DFT results

A neutral magnesium vacancy defect (Vac_Mg) (site 3 of 3) in ZnMg₅O₆ (C2/m) (24-atom supercell) was studied in PBE, where its M_tot per cell equals 2 μ_B and its maximum site-projected spin moment equals 0.238 μ_B. P substituting for O (site 1 of 2) in Mg2GeO4 (P-3m1) (1 in 16) was studied in PBE+D3(BJ), where its M_tot per cell equals 1 μ_B and its maximum site-projected spin moment equals 0.255 μ_B. Bismuth incorporated on the silicon sublattice (Bi_Si) (site 3 of 3) in ordered Si₁.₅Ge₁.₅N₄ (Pm) (sublattice concentration 1/6) was studied in PBE (remark: doubtful), where its M_tot per cell equals 0.499 μ_B and its maximum site-projected spin moment equals 0.093 μ_B. Within LAK, a neutral H interstitial in CdZnW2O8 (P2) (24-atom cell) is found to have a M_tot per cell of 1 μ_B and a maximum site-projected spin moment of 0.786 μ_B. Carbon incorporated on the nitrogen sublattice (C_N) (next to 3 In and 3 Sc) in ordered Sc₀.₇₅In₀.₂₅N (R3̄m) (sublattice concentration 1/16) was studied in PBEsol (remark: doubtful), where its M_tot per cell equals 0.110 μ_B and its maximum site-projected spin moment equals 0.033 μ_B. Sulfur incorporated on the fluorine sublattice (S_F) (4-fold site) in CdSrF₄ (R3̄m) (sublattice concentration 1/16) was studied in PBE, where its M_tot per cell equals 1 μ_B and its maximum site-projected spin moment equals 0.917 μ_B. Within BLYP, indium incorporated on the silicon sublattice (In_Si) in Mg₂SiO₄ (Fd3̄m) (sublattice concentration 1/4) is found to have a M_tot per cell of 1 μ_B and a maximum site-projected spin moment of 0.175 μ_B. A neutral Li interstitial in Ba3AlNbO7 (I4mm) (24-atom cell) was studied in PBE (remark: doubtful), where its M_tot per cell equals 0.120 μ_B and its maximum site-projected spin moment equals 0.043 μ_B. Indium incorporated on the tin sublattice (In_Sn) in SnLiKN₂ (P4̄m2) (doped with 16.7% indium) was studied in r2SCAN (remark: doubtful: two programs disagree under PBEsol), where its M_tot per cell equals 1 μ_B. Within PBE+U, manganese incorporated on the zinc sublattice (Mn_Zn) in PtZnF₆ (R3̄) (sublattice concentration 1/4) (remark: doubtful) is found to have a M_tot per cell of 5 μ_B and a maximum site-projected spin moment of 4.454 μ_B. Phosphorus incorporated on the oxygen sublattice (P_O) (site 1 of 3) in SeO₂ (Pmc2₁) (sublattice concentration 1/16) was studied in PBE+D3, where its M_tot per cell equals 1 μ_B and its maximum site-projected spin moment equals 0.702 μ_B. Within r2SCAN, a neutral oxygen vacancy defect (Vac_O) (site 2 of 2) in Mn₂SrO₄ (C2/c) (28-atom supercell) is found to have a M_tot per cell of 0.000 μ_B and a maximum site-projected spin moment of 3.477 μ_B. Within PBE, neutral beryllium on the germanium site (Be_Ge) in Be₂Li₂GeS (P4mm) (24-atom supercell) (remark: doubtful: the moment doesn't fit the electron count, so bands are partly filled on this k-mesh) is found to have a M_tot per cell of 0.667 μ_B and a maximum site-projected spin moment of 0.046 μ_B. Within revPBE, a neutral cadmium vacancy defect (Vac_Cd) (next to 3 Se and 1 Te) in Cd₃SeTe₂ (P3m1) (24-atom supercell) (remark: doubtful: the moment doesn't fit the electron count, so bands are partly filled on this k-mesh) is found to have a M_tot per cell of 0.781 μ_B and a maximum site-projected spin moment of 0.078 μ_B. A neutral interstitial fluorine atom (Fᵢ) in Ge₃N₄ (I4̄3d) (28-atom supercell) was studied in PBE, where its M_tot per cell equals 1 μ_B and its maximum site-projected spin moment equals 0.142 μ_B. Within HSE06, mercury incorporated on the lithium sublattice (Hg_Li) (site 2 of 2) in AgLi₄Cl₅ (R3̄m) (sublattice concentration 1/12) (remark: doubtful) is found to have a M_tot per cell of 0.500 μ_B and a maximum site-projected spin moment of 0.206 μ_B.